DFT results

zincblende AlAs in No. 216, H substitutional on As, charge +2, H relaxed off the site, no free-carrier scattering, 1e20 defects/cm³ by r2SCAN + T-matrix and Boltzmann transport (remark: this method missed its lab check on dopants that give free carriers; the defect's scattering is probably a little low) -> reduction of the lattice thermal conductivity at 300 K 74 %, added thermal resistivity at 300 K 29 m K/kW
gas-phase dissociation c-C4F8O⁻ (much stretched) → C4F7O (SMILES F[C]1OC(F)(F)C(F)(F)C1(F)F) + F⁻, parent molecule: octafluorotetrahydrofuran by ωB97M-V//ωB97X-D3(BJ) (remark: not checked against measurements) -> dissociation energy at 0 K 2.02 eV
gas-phase dissociative ionization e⁻ + ZrCl3(StBu) → ZrCl3⁺ + StBu + 2 e⁻ by ωB97M-V//ωB97X-D3(BJ) (remark: not checked against measurements) -> thermochemical threshold energy at 0 K 11.47 eV
polar orthorhombic HfO<sub>2</sub> (space group 29) with cation-site Mg at 3.12% and compensating O vacancies on 1.56% of the O sublattice, clamped to the polar phase's (111) plane at 0% biaxial strain, in its own lowest orientation, one quasi-random Hf31MgO63 cell by r2SCAN+rVV10 -> effective coordination number of Mg 5.6, mean bond length of Mg 2.105 Å, effective coordination number of Hf 6.7, mean bond length of Hf 2.128 Å, effective coordination number of O 3.4, mean bond length of O 2.127 Å
Cr on W's site beside O on Se's site in free-standing monolayer 2H-WSe2 by rev-vdW-DF2 (remark: such values missed their lab check) -> transition level above valence band (-1/-2) 2.44 eV, transition level below conduction band (-1/-2) -0.84 eV, transition level relative to the vacuum level (-1/-2) -2.87 eV
amorphous indium-gallium oxide (3:1 In:Ga), O atom (neighbours In at 2.14 Å (which has 5 O), In at 2.18 Å (6 O), In at 2.29 Å (4 O), In at 2.34 Å (6 O); 2.76 Å from the defect) at an O vacancy (charge 0; the missing O was bonded to 3 In; nearest metals In at 1.7 Å, In at 2.0 Å, In at 2.1 Å, In at 3.7 Å and In at 3.7 Å) by r2SCAN (remark: not checked against measurements; a learned potential made the glass; the structure isn't a minimum in HSE06; it may ionize in a larger cell; with the core hole its sign may differ) -> initial-state O 1s binding-energy shift (relative to its element's mean in the defect-free film) 0.40 eV, initial-state O 1s binding-energy shift (relative to the same atom without the defect) 0.44 eV
Ga adatom on a free-standing 1T-HfSe<sub>2</sub> monolayer containing a single top-layer Se vacancy, where it lands from above by r2SCAN+rVV10 (remark: the spin state depends on the k-mesh) -> Hirshfeld moment of Ga 0.47 μB, net spin moment 3 μB
reaction Mo(cyclo[CCHCHCHCH])CpCl2* → MoCpCl2* + cyclo[CCHCHCHCH]* on Mo(110) by optB88-vdW//rev-vdW-DF2 (remark: the same calculation in rev-vdW-DF2 missed its lab check) -> activation barrier from the adsorbed reactant 1.03 eV